Simulation summary

Ta₂SrBa₃O₉ (P3̄m1, trigonal), +2% biaxial strain in the (0001) plane by PET-OMat-S (machine-learned potential) -> energy difference ΔE with respect to the unstrained lattice 7.251 meV per atom, avg. in-plane stress (+ = tension) 3.546 GPa
cristobalite-type PNO (I2₁2₁2₁, orthorhombic), +1.6% uniaxial strain along [100], other dimensions held by PBEsol+D3(BJ) -> energy difference ΔE with respect to the unstrained lattice 1.092 meV per atom, uniaxial stress σ (positive in tension) 1.898 GPa
BSi₂As (I4̄2d, tetragonal), +1.5% biaxial strain in the (001) plane, other dimensions held by SOGGA -> energy difference ΔE with respect to the unstrained lattice 5.800 meV per atom, avg. in-plane stress (+ = tension) 3.800 GPa
SnCdCuAgSeS₃ (P1, triclinic), -3% biaxial strain in the (010) plane by DFT-LDA -> energy difference ΔE with respect to the unstrained lattice 9.046 meV per atom, avg. in-plane stress (+ = tension) -2.108 GPa
Si-III, -2.4% biaxial strain in the (001) plane, other dimensions held by Stillinger-Weber (force field) -> energy difference ΔE with respect to the unstrained lattice 9.838 meV per atom, avg. in-plane stress (+ = tension) -3.963 GPa
Mg₂STe (P3m1, trigonal), -2% uniaxial strain along [0001] by vdW-DF3-opt2 -> energy difference ΔE with respect to the unstrained lattice 1.736 meV per atom, uniaxial stress σ (positive in tension) -0.968 GPa
GeSi₂C₃ (Cm, monoclinic), -1% biaxial strain in the (001) plane by GFN1-xTB (tight binding) -> energy difference ΔE with respect to the unstrained lattice 2.849 meV per atom, avg. in-plane stress (+ = tension) -3.844 GPa
MgRb₂CsBr₅ (Immm, orthorhombic), -1.5% biaxial strain in the (100) plane by DFT (PBEsol) -> energy difference ΔE with respect to the unstrained lattice 2.014 meV per atom, avg. in-plane stress (+ = tension) -0.620 GPa
Sr2ZrTiO6 (C2/m), +0.8% biaxial strain in the (001) plane by r2SCAN meta-GGA -> energy difference ΔE with respect to the unstrained lattice 1.608 meV per atom, avg. in-plane stress (+ = tension) 2.473 GPa
tetragonal scheelite VBiO₄ (I4₁/a, tetragonal), -1% biaxial strain in the (001) plane by DFT (PBEsol) -> energy difference ΔE with respect to the unstrained lattice 1.782 meV per atom, avg. in-plane stress (+ = tension) -2.294 GPa
MgZnSe2 (P-4m2), +0.75% shear strain between [100] and [001] by PET-MAD-S 1.6 (machine-learned potential) -> energy difference ΔE with respect to the unstrained lattice 0.200 meV per atom, shear stress σs 0.292 GPa
orthorhombic RuB₂, -0.5% biaxial strain in the (100) plane by MACE-MPA-0 (machine-learned potential) -> energy difference ΔE with respect to the unstrained lattice 0.909 meV per atom, avg. in-plane stress (+ = tension) -3.285 GPa